Simulation summary

We ran DFT (LDA) on Al₂GaB₂P₅ [Cm] (remark: doubtful: the gap is so narrow that the bands may be inverted) and found that its electron effective mass m* is 0.32 m0.